Task: estimate the PBEsol on r2SCAN geometries result for Cd diffusing by the vacancy mechanism in Al2Cu (I4/mcm) (substitutional on the Al site, paired with V_Al) (remark: not checked against measurements).
Answer: solute–vacancy binding energy (positive = attractive) 0.43 eV

Q: What does optB86b-vdW on r2SCAN geometries give for Be diffusing by the vacancy mechanism in NbB2 (P6/mmm) (substitutional on the Nb site, paired with V_Nb) (remark: not checked against measurements)?
A: The solute–vacancy binding energy (positive = attractive) is 0.45 eV.

Task: estimate the DFT-r2SCAN result for Ni migration by the vacancy mechanism in VN (P-6m2) (on V's site, paired with a vacancy of V) (remark: not checked against measurements).
Answer: solute–vacancy binding energy (positive = attractive) 0.42 eV

Task: estimate the RPBE on r2SCAN geometries result for Ca diffusing by the vacancy mechanism in TiB2 (P6/mmm) (substitutional on the Ti site, paired with V_Ti) (remark: not checked against measurements; may not be converged with the cell's size).
Answer: solute–vacancy binding energy (positive = attractive) -0.25 eV

Task: estimate the optB86b-vdW on r2SCAN geometries result for In diffusing by the vacancy mechanism in Ti3SiC2 (P6_3/mmc) (substitutional on the Si site, paired with V_Si) (remark: not checked against measurements).
Answer: solute–vacancy binding energy (positive = attractive) -0.03 eV

Task: estimate the DFT-r2SCAN result for Pd diffusing by the vacancy mechanism in TiRu (Pm-3m) (substitutional on the Ru site, paired with V_Ru) (remark: not checked against measurements).
Answer: solute–vacancy binding energy (positive = attractive) 0.23 eV

Q: What does optB86b-vdW on r2SCAN geometries give for K migration by the vacancy mechanism in ZrB2 (P6/mmm) (on Zr's site, paired with a vacancy of Zr) (remark: not checked against measurements; may not be converged with the cell's size)?
A: The solute–vacancy binding energy (positive = attractive) is -0.33 eV.

Q: What does RPBE on r2SCAN geometries give for Rh migration by the vacancy mechanism in AuAl2 (Fm-3m) (on Al's site, paired with a vacancy of Al) (remark: not checked against measurements)?
A: The solute–vacancy binding energy (positive = attractive) is 1.23 eV.

Q: What does PBEsol on r2SCAN geometries give for Ga diffusing by the vacancy mechanism in RhSi (Pnma) (Si-site species + V_Si pair, cell setting with b < a < c) (remark: not checked against measurements)?
A: The solute–vacancy binding energy (positive = attractive) is 0.07 eV.

Task: estimate the PBEsol on r2SCAN geometries result for Si diffusing by the vacancy mechanism in Al3Ni2 (P-3m1) (substitutional on the Al site, paired with V_Al) (remark: not checked against measurements).
Answer: solute–vacancy binding energy (positive = attractive) 0.15 eV

Q: What does DFT-r2SCAN give for Mn migration by the vacancy mechanism in TiSi2 (Cmcm) (on Ti's site, paired with a vacancy of Ti, axes a < c < b) (remark: not checked against measurements)?
A: The solute–vacancy binding energy (positive = attractive) is 0.04 eV.

Q: What does optB86b-vdW on r2SCAN geometries give for Ta diffusing by the vacancy mechanism in Ti2CN (I4_1/amd) (alloy with ordered site occupancy, diffusing atom at a Ti lattice site, forming a pair with a missing Ti atom) (remark: not checked against measurements)?
A: The solute–vacancy binding energy (positive = attractive) is 0.24 eV.

Task: estimate the optB86b-vdW on r2SCAN geometries result for Au diffusing by the vacancy mechanism in AlTa2C (P6_3/mmc) (substitutional on the Al site, paired with V_Al) (remark: not checked against measurements).
Answer: solute–vacancy binding energy (positive = attractive) -0.10 eV

Q: What does DFT-r2SCAN give for W diffusing by the vacancy mechanism in Ni3Si (Pm-3m) (substitutional on the Ni site, paired with V_Ni) (remark: not checked against measurements)?
A: The solute–vacancy binding energy (positive = attractive) is 0.25 eV.

Q: What does PBEsol on r2SCAN geometries give for Rh migration by the vacancy mechanism in Mo2C (Pbcn) (on Mo's site, paired with a vacancy of Mo, axes a < c < b) (remark: not checked against measurements)?
A: The solute–vacancy binding energy (positive = attractive) is 0.44 eV.

Q: What does optB86b-vdW on r2SCAN geometries give for Cd diffusing by the vacancy mechanism in WC (P-6m2) (substitutional on the C site, paired with V_C) (remark: not checked against measurements; the host rearranges differently round the pair and the lone vacancy)?
A: The solute–vacancy binding energy (positive = attractive) is 0.65 eV.

Q: What does optB86b-vdW on r2SCAN geometries give for Y diffusing by the vacancy mechanism in AlIr (Pm-3m) (substitutional on the Ir site, paired with V_Ir) (remark: not checked against measurements; may not be converged with the cell's size)?
A: The solute–vacancy binding energy (positive = attractive) is 0.39 eV.

Task: estimate the optB86b-vdW on r2SCAN geometries result for Zn diffusing by the vacancy mechanism in W2C (P-31m) (substitutional on the W site, paired with V_W) (remark: not checked against measurements).
Answer: solute–vacancy binding energy (positive = attractive) 0.14 eV

Q: What does RPBE on r2SCAN geometries give for Os diffusing by the vacancy mechanism in AlRu (Pm-3m) (substitutional on the Al site, paired with V_Al) (remark: not checked against measurements; the vacancy wasn't relaxed in its final electronic state; in the lowest pair an atom of Ru has filled the Al vacancy and left its own site empty)?
A: The solute–vacancy binding energy (positive = attractive) is 0.68 eV.

Task: estimate the RPBE on r2SCAN geometries result for Fe diffusing by the vacancy mechanism in NbN (P-6m2) (substitutional on the Nb site, paired with V_Nb) (remark: not checked against measurements).
Answer: solute–vacancy binding energy (positive = attractive) 0.13 eV

Task: estimate the optB86b-vdW on r2SCAN geometries result for Bi diffusing by the vacancy mechanism in Ni2Si (Pnma) (starting pair Bi_Ni–V_Ni, lowest pair with Bi at Si's site, cell axes with b < a < c) (remark: not checked against measurements; the host rearranges differently round the pair and the lone vacancy).
Answer: solute–vacancy binding energy (positive = attractive) 1.21 eV

Task: estimate the RPBE on r2SCAN geometries result for Zr migration by the vacancy mechanism in WSi2 (I4/mmm) (on W's site, paired with a vacancy of W) (remark: not checked against measurements; may not be converged with the cell's size).
Answer: solute–vacancy binding energy (positive = attractive) 0.07 eV

Task: estimate the RPBE on r2SCAN geometries result for Be diffusing by the vacancy mechanism in AlOs (Pm-3m) (substitutional on the Os site, paired with V_Os) (remark: not checked against measurements).
Answer: solute–vacancy binding energy (positive = attractive) 0.28 eV

Q: What does DFT-r2SCAN give for Zr migration by the vacancy mechanism in NbAl3 (I4/mmm) (on Al's site, paired with a vacancy of Al) (remark: not checked against measurements)?
A: The solute–vacancy binding energy (positive = attractive) is 0.18 eV.

Task: estimate the PBEsol on r2SCAN geometries result for Cr migration by the vacancy mechanism in CoSi2 (Fm-3m) (on Co's site, paired with a vacancy of Co) (remark: not checked against measurements).
Answer: solute–vacancy binding energy (positive = attractive) 1.29 eV

Q: What does PBEsol on r2SCAN geometries give for Au diffusing by the vacancy mechanism in AlRh (Pm-3m) (substitutional on the Al site, paired with V_Al) (remark: not checked against measurements)?
A: The solute–vacancy binding energy (positive = attractive) is -0.09 eV.

Task: estimate the PBEsol on r2SCAN geometries result for Mn diffusing by the vacancy mechanism in HfB2 (P6/mmm) (substitutional on the Hf site, paired with V_Hf) (remark: not checked against measurements; may not be converged with the cell's size).
Answer: solute–vacancy binding energy (positive = attractive) -0.05 eV

Task: estimate the DFT-r2SCAN result for K diffusing by the vacancy mechanism in Mo3Si (Pm-3n) (substitutional on the Mo site, paired with V_Mo) (remark: not checked against measurements).
Answer: solute–vacancy binding energy (positive = attractive) 2.37 eV

Task: estimate the PBEsol on r2SCAN geometries result for Al diffusing by the vacancy mechanism in TaN (P-62m) (substitutional on the Ta site, paired with V_Ta) (remark: not checked against measurements; may not be converged with the cell's size).
Answer: solute–vacancy binding energy (positive = attractive) -0.36 eV